| Formula | Space group | System | Method | Remark | Result |
|---|---|---|---|---|---|
| ZrHfN₂ | P4/mmm, #123 | - | DFT-PBE | - | average DOS within approximately ±0.2 eV of the Fermi level 0.309 states/eV per atom; Fermi velocity averaged over the Fermi surface 10.07 10⁵ m/s; Voigt–Reuss–Hill shear modulus 153.8 GPa; VRH Young's modulus 386.1 GPa; elastic stiffness coefficient c11 460.6 GPa; elastic stiffness coefficient c12 208.9 GPa |
| MoCoNi₂ | F4̄3m, #216 | - | DFT-PBEsol | - | average DOS within approximately ±0.2 eV of the Fermi level 1.140 states/eV per atom; Fermi velocity averaged over the Fermi surface 1.877 10⁵ m/s; degree of spin polarisation around EF 14.86 %; largest atomic spin magnetic moment 0.425 Bohr magnetons |
| BP | P6̄m2, #187 | - | DFT-PBEsol | - | average DOS within approximately ±0.2 eV of the Fermi level 0.310 states/eV per atom; Fermi velocity averaged over the Fermi surface 14.26 10⁵ m/s; total energy per atom referenced to the zinc-blende (B3) structure 1222 meV atom⁻¹ |
| BaCaVO₄ | I4mm, #107 | -3% biaxial strain in the (100) plane | DFT-PBEsol | doubtful: the k-mesh, or the interpolation on it, may be too coarse | average DOS within approximately ±0.2 eV of the Fermi level 0.372 states/eV per atom |
| rock-salt EuTe | - | - | DFT-r2SCAN | doubtful | average DOS within approximately ±0.2 eV of the Fermi level 0.428 states/eV per atom; degree of spin polarisation around EF 92.26 % |
| NiAs-type CoS | P6₃/mmc, #194 | on the lattice of CrS | DFT-PBEsol | - | average DOS within approximately ±0.2 eV of the Fermi level 0.919 states/eV per atom; Fermi velocity averaged over the Fermi surface 2.352 10⁵ m/s |
| SrSbP | P4/nmm, #129 | +1.6% biaxial strain in the (001) plane | DFT-PBEsol | doubtful: the k-mesh, or the interpolation on it, may be too coarse | average DOS within approximately ±0.2 eV of the Fermi level 0.104 states/eV per atom |
| Fe₂CoPd₅ | P4/mmm, #123 | - | r2SCAN+rVV10 | doubtful: the average over energy may be far from the value at the Fermi level itself, and can even change the other way | average DOS within approximately ±0.2 eV of the Fermi level 0.459 states/eV per atom; degree of spin polarisation around EF -48.46 % |
| MoW | P3m1 | on the lattice of TiW | DFT-PBE | - | average DOS within approximately ±0.2 eV of the Fermi level 1.099 states/eV per atom |
| D022 VNi3 | I4/mmm | at 4.5 GPa | DFT-PBE | - | average DOS within approximately ±0.2 eV of the Fermi level 0.640 states/eV per atom; Fermi velocity averaged over the Fermi surface 2.801 10⁵ m/s |
| Ta₂CuAl | Pmmm, #47 | - | revPBE | - | average DOS within approximately ±0.2 eV of the Fermi level 0.528 states/eV per atom |
| Mn6GaBi | P-6m2 | - | WC | - | average DOS within approximately ±0.2 eV of the Fermi level 0.963 states/eV per atom; degree of spin polarisation around EF 3.99 %; largest atomic spin magnetic moment 1.830 Bohr magnetons |
| Sc₄GeAlC₂ | P6̄m2, #187 | -1.5% uniaxial strain along [0001] | DFT-PBEsol | - | average DOS within approximately ±0.2 eV of the Fermi level 0.454 states/eV per atom |
| MoVS₄ | - | nanosheet, +2% uniaxial strain in its plane, at right angles to a shortest lattice vector, other dimensions held | WC | - | average DOS within approximately ±0.2 eV of the Fermi level 0.512 states/eV per atom |
| TiCoSi | P-62m | -3% biaxial strain in the (0001) plane | DFT-PBEsol | - | average DOS within approximately ±0.2 eV of the Fermi level 0.583 states/eV per atom; strain energy Es 25.73 meV atom⁻¹; half-trace of the in-plane stress tensor (compression negative) -11.12 GPa |
| HfTi₃Si₄ | Pm, #6 | -2% biaxial strain in the (001) plane | DFT-PBEsol | - | average DOS within approximately ±0.2 eV of the Fermi level 0.297 states/eV per atom; strain energy Es 12.16 meV atom⁻¹; half-trace of the in-plane stress tensor (compression negative) -6.074 GPa |
| hcp Ir | P6₃/mmc, #194 | -1.5% biaxial strain in the (11-20) plane | WC | - | average DOS within approximately ±0.2 eV of the Fermi level 1.186 states/eV per atom |
| rock-salt LuS | Fm3̄m, #225 | - | r2SCAN+D4 | - | average DOS within approximately ±0.2 eV of the Fermi level 0.395 states/eV per atom; Fermi velocity averaged over the Fermi surface 9.780 10⁵ m/s |
| V2SnGeH2 | Pmm2 | - | DFT-PBE | - | average DOS within approximately ±0.2 eV of the Fermi level 0.546 states/eV per atom |
| FeO | Fm-3m | - | DFT (LDA) | doubtful | average DOS within approximately ±0.2 eV of the Fermi level 0.996 states/eV per atom; degree of spin polarisation around EF -40.93 % |
| TiNbRu4Al2 | R-3m | -0.5% biaxial strain in the (0001) plane | DFT-r2SCAN | - | average DOS within approximately ±0.2 eV of the Fermi level 0.530 states/eV per atom; strain energy Es 0.849 meV atom⁻¹; half-trace of the in-plane stress tensor (compression negative) -2.030 GPa |
| TiRu₃Al₆ | Amm2, #38 | at 20 GPa | rev-vdW-DF2 | - | average DOS within approximately ±0.2 eV of the Fermi level 0.377 states/eV per atom |
| Sc₃LuN | Pm3̄m, #221 | - | DFT-PBEsol | - | average DOS within approximately ±0.2 eV of the Fermi level 1.563 states/eV per atom; Voigt–Reuss–Hill shear modulus 27.63 GPa; VRH Young's modulus 74.85 GPa; elastic stiffness coefficient c11 104.8 GPa; elastic stiffness coefficient c12 76.24 GPa; elastic stiffness coefficient c44 42.84 GPa |
| In2CoNiBi2 | R3m | +0.75% uniaxial strain along [0001] | DFT-PBE | - | average DOS within approximately ±0.2 eV of the Fermi level 0.785 states/eV per atom |